Computed values

antifluorite Li2Se in Fm-3m, (111) surface, 10.3 Å film
functional: HSE06
ionisation energy: 5.21 eV

Hf2Zr4Ni3Pt3Ge6 in P-4m2
functional: PET-OMat-S (machine-learned potential)
formation enthalpy: -0.86 eV per atom

Mg3Zn3S2Se4 in P-4m2, Fe substituting for Zn (next to 2 S and 2 Se), 16.7% Fe
functional: LAK
total spin moment per cell: 4 μ_B
largest atomic spin magnetic moment: 3.448 μ_B

GdInN2 (gadolinium indium nitride) in R-3m, (11-20) surface, film thickness 7.0 Å
functional: PBE
surface formation energy: 1.53 J/m^2

Ti2SeS in P-6m2, (11-20) surface, 11.5 Å film
functional: PW91
remark: doubtful: it includes the strain energy of another functional's geometry
surface formation energy: 1.02 J/m^2

TaTi intermetallic in Pm-3m
functional: LDA
density of states within about 0.4 eV of the Fermi energy: 1.681 states/eV per atom
ΔE_mix vs. Im-3m Ta and Im-3m Ti: 42.72 meV/atom

BiSb3Se2Te4 in Pm, sheet, 1 layer
functional: MACE-MPA-0+D3(BJ) (machine-learned potential)
cleaving energy: 0.44 J/m^2

ordered W0.5Mo0.5SSe in Cm
functional: r2SCAN+rVV10
conduction-band effective mass: 0.58 m_e

ordered In0.5Ga0.5Sb in P3m1, (11-20) surface, film thickness 4.5 Å
functional: LDA
ionisation energy: 5.20 eV

Na3AlP2 (sodium aluminum phosphide) in C2/c, neutral Na_i center, supercell of 24 atoms
functional: PBEsol
maximum atomic displacement in the host lattice: 0.698 Å

MoAl5 in P6322, Cd substituting for Al (site 2 of 3), 1 in 30
functional: SCAN
density of states within about 0.4 eV of the Fermi energy: 0.229 states/eV per atom

palladium(II) selenite (PdSeO3), two-dimensional crystal
functional: LDA
EA: 4.65 eV

MnFe2Al intermetallic in R-3m, neutral V_Fe center, relative to the pure elements, supercell of 32 atoms
functional: LDA
remark: doubtful
defect formation enthalpy ΔHf: 1.83 eV

MgAl2 intermetallic in P-3m1, (0001) surface, film thickness 14.3 Å
functional: PBEsol
work function Φ: 4.17 eV

Al3GaN3As in Amm2
functional: PBEsol
a-axis length: 3.258 Å
b-axis lattice constant: 6.829 Å
lattice constant c: 9.440 Å
volumetric mass density: 4.231 g/cc
average nearest-neighbour interatomic distance: 1.996 Å
Al–neighbour distance averaged over the 3 closest atoms: 1.974 Å

Co2Cu intermetallic in P2/m
functional: MEAM (force field)
remark: without LO-TO splitting
highest phonon wavenumber at q = 0 (without LO–TO splitting): 245 1/cm

Sc2InN3 in P-3m1, neutral F interstitial, 24-atom cell, from the pure elements
functional: r2SCAN
remark: doubtful: it includes the strain energy of another functional's geometry
defect formation enthalpy ΔHf: 1.53 eV

Ti2TaPd3Si2Ge in Pm
functional: r2SCAN
average volume per atom: 15.1 A^3/atom

Pd5GaAs (palladium gallium arsenide) in P4/mmm, Zn_Ga center, 1 in every 4 substituted
functional: PBEsol
a-axis length: 3.934 Å
lattice constant c: 6.831 Å
mean dopant–neighbour distance over the 12 closest atoms: 2.756 Å
relative change in volume per atom: -0.040 %

YHf2Zr intermetallic in P-6m2
functional: PBEsol
average volume per atom: 23.5 A^3/atom

Cs2SnPbI6 (cesium tin lead iodide) in Pmn2_1
functional: PET-OMat-S (machine-learned potential)
average volume per atom: 47.9 A^3/atom

Mo3Ag2 in C2/m
functional: LDA
calculated E_gap: 0.00 eV

Mg2Cd2STe3 in Pmm2, Ga substituting for Cd (next to 4 Te), 1 in 8
functional: LDA
calculated width of the largest electronic gap close to EF: 0.947 eV
calculated energy separation between the highest filled and lowest empty states: 0.000 eV

hexagonal iron monotelluride in P6_3/mmc, (11-20) surface, film thickness 4.0 Å
functional: PBEsol
average nearest-neighbour interatomic distance: 2.575 Å
geometric slab thickness excluding atomic radii: 3.111 Å
smallest interatomic separation: 2.491 Å

tohdite (HAl5O8)
functional: HSE06
calculated width of the largest electronic gap close to EF: 6.960 eV
calculated energy separation between the highest filled and lowest empty states: 6.960 eV

ordered Sc0.8Ga0.2N in R-3m
functional: HSEsol
calculated E_gap: 1.16 eV

BiSbTe3 in R3m, two-dimensional crystal, 3-layer
functional: r2SCAN+D3(BJ)
remark: doubtful
ionisation energy: 4.73 eV

NiClI in R3m, two-dimensional crystal, 2-layer
functional: LDA
cleaving energy: 0.23 J/m^2

ordered PbS0.25Se0.5Te0.25 in C2/m
functional: PBEsol
average volume per atom: 28.8 A^3/atom

AuAg3 intermetallic in Pmmn, (001) surface, film thickness 14.9 Å
functional: PBEsol
remark: doubtful: the k-mesh, or the interpolation on it, may be too coarse
density of states within about 0.2 eV of the Fermi energy: 0.276 states/eV per atom

Ba2SnTiO6 (barium tin titanium oxide) in Amm2, neutral V_O center (next to 1 Sn and 1 Ti), relative to the pure elements, supercell of 30 atoms
functional: SevenNet-0 (machine-learned potential)
defect formation enthalpy ΔHf: 3.94 eV

Cu3BrI2 in Imm2, (100) surface, film thickness 8.5 Å
functional: HSE06
ionisation energy: 5.79 eV